First-principles data

According to GGA-PBEsol, S incorporated on the Cl sublattice in LiAgCl2 (I-42d) (1 of 16 replaced) has a calculated widest gap near the Fermi level of 1.970 eV and a calculated gap between filled and empty levels of 0.263 eV.
According to evGW0@r2SCAN, ScAlN2 (R3m) has a calculated widest gap near the Fermi level of 3.932 eV and a calculated gap between filled and empty levels of 3.932 eV.